We ran r²SCAN-D4//ωB97X-D3(BJ) on the gas-phase dissociative ionization e⁻ + AlH(NEtMe) → Al(NEtMe)⁺ + H + 2 e⁻ (remark: not checked against measurements) and found that its thermochemical threshold E_th(0 K) is 9.60 eV.